Calculated properties

HSE06 run on double perovskite Cs₂NaScBr₆ (space group Fm-3m, no. 225) finished: computed energy band gap = 4.56 eV
r²SCAN run on MnGe₂ (space group I4/mcm, no. 140) finished: maximum magnetic moment on an individual atom = 2.69 μ_B, saturation magnetic polarisation J_s = 0.00 T, magnitude of the spin polarization at the Fermi level = 0.0 %, ferromagnetic stabilization energy relative to the lowest competing magnetic order = -17.7 meV per magnetic atom